Simulation summary

initially bare 4H-SiC(11-20) after adsorption of 11.2 H per nm² (cell area 1.07 nm²) was studied in r2SCAN+rVV10, where its mean Bader charge before the modification (surface C bonded to 1 H of the added atoms) equals -2.77 e, its mean Bader charge after the modification (surface C bonded to 1 H of the added atoms) equals -2.20 e, its mean length of the intact back bonds to Si before the modification (surface C bonded to 1 H of the added atoms) equals 1.795 Å and its mean length of the intact back bonds to Si after the modification (surface C bonded to 1 H of the added atoms) equals 1.872 Å.